{"formula": "gas-phase reaction Sn(acac)2 + H2O → Sn(OH)(acac) + Hacac", "case": "acac: acetylacetonato", "xc": "ωB97M(2)//PBE0-D3(BJ)", "remark": "not checked against measurements; the barrier from the reactants' complex may be much higher", "HTS − ΣH(separated reactants) at 298 K, one step [kJ/mol]": 66.3}
{"formula": "gaseous ZnH(SMe)", "case": "name: hydrido(methanethiolato)zinc", "xc": "ωB97M-V without VV10//ωB97X-D3(BJ)", "remark": "not checked against measurements", "average static electronic dipole polarizability [Å3]": 9.22}
{"formula": "amorphous InGaZnO4 (cooled at 3 K/ps)", "case": "Ga atom (bonded to 4 O; 3.81 Å from the defect) at an O vacancy (charge 0; the missing O was bonded to 1 In and 2 Ga; nearest metals Ga at 1.5 Å, Ga at 1.7 Å, In at 2.4 Å, In at 3.2 Å and Ga at 3.6 Å)", "xc": "LAK on r²SCAN geometries", "remark": "such values missed their lab check; a learned potential made the glass", "⁷¹Ga quadrupolar coupling constant C_Q [MHz]": 27.1}
{"formula": "methyl-functionalized amorphous SiO2 (model of SiOCH) with 2.8 Si-CH3/nm² and 1.4 OH/nm²", "case": "reaction [C2H3O2]* + CoCp2 → C5H5* + [C2H3O2]Co(C5H5) (CoCp2 = bis(cyclopentadienyl)cobalt) at a full inhibitor layer of acetic acid (bound by AcOH + OH* → C2H3O2* + H2O; 0.7 per nm²), slab cell with a surface area of 1.45 nm²", "xc": "HSE06-D3(BJ)//r²SCAN+rVV10", "remark": "not checked against measurements; a higher saddle may lie on the way; from a constrained structure, not a true saddle; its electronic state is in doubt; one patch of a glass that a learned potential made; the slab may have a lower form", "energy of the transition state with respect to the separated reactants [eV]": 1.63, "activation energy from the adsorbed state [eV]": 2.26}
{"formula": "H transfer from adsorbed SiHN(C(CH3)(NCH(CH3)2))(CH(CH3)2) to the Co/Si-terminated CoSi(100) surface (forming SiN(C(CH3)(NCH(CH3)2))(CH(CH3)2)* and H*)", "xc": "r²SCAN+rVV10//rev-vdW-DF2", "remark": "the same calculation in rev-vdW-DF2 missed its lab check; the slab's lower magnetic state isn't used", "Ea from the adsorbed reactant [eV]": 0.40}
{"formula": "Si(001)-(2×1) with spectator H adatoms and a single Sb atom in the closest equivalent top-layer site without a direct bond to the reaction site", "case": "reaction SiHCl3(g) → SiHCl2* + Cl* (dissociative adsorption) at the two atoms of one dimer (bare Si and bare Si), H-free Sb, 2.36 nm² cell", "xc": "transition-state theory on HSE06-D3(BJ)//r²SCAN+rVV10", "remark": "r2SCAN+rVV10 missed its lab check on barriers", "log₁₀ of the rate of crossing the barrier from the gas, per free site, in s⁻¹, at p = 1 Torr and T = 400 °C": 3.7, "log₁₀ of the rate of crossing the barrier from the gas, per free site, in s⁻¹, at p = 1 Torr and T = 600 °C": 3.2, "log₁₀ of the rate of crossing the barrier from the gas, per free site, in s⁻¹, at p = 1 Torr and T = 800 °C": 2.9, "log₁₀ of the rate of crossing the barrier from the gas, per free site, in s⁻¹, at p = 1 Torr and T = 1000 °C": 2.7, "log10 k (s⁻¹) for barrier crossing from the adsorbed state, 400 °C": 10.8, "log10 k (s⁻¹) for barrier crossing from the adsorbed state, 600 °C": 11.0}
{"formula": "bare (111) face of copper", "case": "reaction SiH2(NEt2)2 → SiH(NEt2)2* + H* (SiH2(NEt2)2 = bis(diethylamino)silane), 1.48 nm² supercell, gas pressure 10 Pa", "xc": "transition-state theory on optB88-vdW//r²SCAN+rVV10", "remark": "r2SCAN+rVV10 missed its lab check on sticking probabilities", "Arrhenius activation energy Ea with the adsorbed state as initial state, T = 250 °C [eV]": 0.08, "decadic logarithm of the rate coefficient in s⁻¹ for reaction out of the adsorbed state at 250 °C": 12.6, "log10 kr (reverse reaction, kr in s⁻¹) at 250 °C": 9.5, "log10 of the reactive sticking probability at 250 °C": 0.0}
{"formula": "Pd2In", "sg": "Pnma", "case": "r2SCAN structure, axes b < a < c", "xc": "LAK", "average carrier speed at the Fermi level [×10⁵ m/s]": 7.62}